A Nb$_\text{i}^{0}$ center in Ba$_{3}$MgNbO$_{9}$Ta (P3m1) (30-atom cell) was studied in optPBE-vdW, where its calculated widest gap near the Fermi level equals 1.533 eV and its calculated gap between filled and empty levels equals 0.000 eV.

Heusler MgPd$_{2}$Sb was studied in MGGAC, where its density of states within about 0.2 eV of the Fermi level equals 0.302 states/eV per atom and its mean Fermi velocity equals 8.589 10⁵ m/s.

Co substituting for Mn in Cu2InMnSe4 (I-42m) (1 in 4) was studied in r2SCAN+rVV10, where its density of states within about 0.4 eV of the Fermi level equals 0.416 states/eV per atom, its spin polarisation near the Fermi level equals 51.52 %, its net spin moment of the cell equals 14.04 μB and its largest spin moment on one atom equals 4.232 μB.

A sheet of Zr2TiSe6 (P-31m) (1 layer) was studied in r2SCAN+D3(BJ), where its energy of formation equals -1.38 eV per atom.

Within r2SCAN, a v$_\text{Cu}^{0}$ center (next to 12 Cu) in Cu$_{7}$In (Fm-3m) (32-atom cell) is found to have a density of states within about 0.4 eV of the Fermi level of 0.273 states/eV per atom.

Within HSE06, the (010) wolframite-type gallium niobate surface (11.1 Å film) is found to have a surface energy of 1.12 J/m².

A film with its surfaces parallel to the (0001) planes of CoPd (about 8 Å thick ({111} on the underlying cubic axes), with Ag for the outermost Pd) was studied in PBEsol, where its net moment equals 0.86 μB per atom.

the (100) CdS$_{2}$Zn surface (Pmn2$_{1}$) (5.9 Å film) was studied in r2SCAN, where its ionization potential equals 6.33 eV.

Within BEEF-vdW, BiCs$_{2}$I$_{6}$In (R-3) (remark: doubtful: it includes the strain energy of another functional's geometry) is found to have an energy of formation of -1.16 eV per atom.

The (10-10) surface of InSbSe2 (R-3m) (4.8 Å film) was studied in LDA (remark: doubtful: it includes the strain energy of another functional's geometry), where its surface energy equals 0.40 J/m².

Within HSEsol, laitakarite (Bi$_{4}$Se$_{3}$) is found to have a calculated gap between filled and empty levels of 0.000 eV.

A neutral O vacancy (6-fold site) in CaZnO2 (Pnma) (32-atom cell, from the pure elements) was studied in HSE06 (remark: doubtful: it includes the strain energy of another functional's geometry), where its defect formation energy equals 4.91 eV.

Within PBEsol, Mg$_{5}$Se$_{6}$Sr (C2/m) is found to have a hole mass (harmonic mean over directions) of 0.410 m_e.

Within r2SCAN, AsCu$_{2}$SSe$_{2}$ (Cmc2$_{1}$) is found to have a volume of 22.0 Å³ per atom.

Within r2SCAN, B$_{4}$C$_{2}$Ce$_{2}$Co$_{3}$Ir (C222) is found to have an energy of formation of -0.51 eV per atom.

Within r2SCAN, Hf5ZrCoIn2 (Amm2) is found to have an energy of formation of -0.25 eV per atom.

Within SG4, a Bi$_\text{Sn}$ center (next to 1 Ge and 3 Sn) in Ge$_{4}$Si$_{3}$Sn$_{5}$ (Cm) (1 in 15) (remark: doubtful: it includes the strain energy of another functional's geometry) is found to have a substitution energy of 0.59 eV.

Within HSE06, BrCl$_{3}$Cs$_{4}$ (I4/mmm) is found to have a calculated widest gap near the Fermi level of 5.875 eV and a calculated gap between filled and empty levels of 5.875 eV.

A v$_\text{Cr}^{0}$ center (site 2 of 2) in Cr$_{2}$MoN$_{4}$Nb (P3m1) (32-atom cell, from the pure elements) was studied in PBEsol, where its defect formation energy equals 0.99 eV.

Within r2SCAN+SOC, the (100) BiGa$_{2}$Sn$_{2}$ surface (P4/mbm) (4.3 Å film) is found to have a calculated band gap of 0.00 eV.

As measured, ZnO (P63mc) has an ionisation energy of 7.3 eV (n-type, depends on adsorbed gases). the (110) rock-salt zinc oxide surface (6.0 Å film) was studied in r2SCAN, where its ionization potential equals 5.33 eV.

Sr3CaPd4P4 (Pmm2) was studied in HISS (remark: doubtful: the cell and its end members may not have kept one structure), where its energy of mixing from CaPdP and SrPdP in the Pmc21 structure equals 19.7 meV/atom.

Within r2SCAN+SOC, a v$_\text{In}^{0}$ center in InScYZn (F-43m) (32-atom cell) is found to have a density of states within about 0.4 eV of the Fermi level of 0.734 states/eV per atom.

The (010) surface of YRhGa (Pnma) (8.5 Å film) was studied in LDA, where its density of states within about 0.2 eV of the Fermi level equals 0.710 states/eV per atom.

Within HSE06, a Cl$_\text{F}$ center (4-fold site) in AgF$_{6}$Na$_{2}$Sc (R3) (1 in 24) is found to have a calculated widest gap near the Fermi level of 4.729 eV and a calculated gap between filled and empty levels of 4.729 eV.

Within PBEsol, Pd$_{2}$Ta (Immm) is found to have a calculated band gap of 0.00 eV.

Within SCAN+rVV10, a B$_\text{i}^{0}$ center in Co$_{2}$N$_{2}$Sr (I4/mcm) (30-atom cell, from the pure elements) (remark: doubtful: it includes the strain energy of another functional's geometry) is found to have a defect formation energy of 0.98 eV.

Within rVV10, Ge$_{3}$In$_{4}$PbTe$_{4}$ (Pm) is found to have a volume of 34.5 Å³ per atom.

Ca$_{3}$IrPdSr$_{2}$ (P-1) was studied in LDA (remark: doubtful: it includes the strain energy of another functional's geometry), where its energy of mixing from Sr2Ca3Ir2 and Sr2Ca3Pd2 in the C2/m structure equals -11.96 meV/atom.

Hf$_{3}$Ir$_{6}$ScY$_{2}$ (Immm) was studied in r2SCAN, where its energy of formation equals -0.93 eV per atom.

Within OFR2, InPd$_{2}$Y$_{2}$ (P4/mbm) (remark: doubtful) is found to have a density of states within about 0.2 eV of the Fermi level of 0.479 states/eV per atom.

A Zn$_\text{V}^{0}$ center in CuVZn$_{6}$ (P4/mmm) (32-atom cell, from the pure elements) was studied in HSE06 (remark: doubtful: it includes the strain energy of another functional's geometry), where its defect formation energy equals -0.51 eV.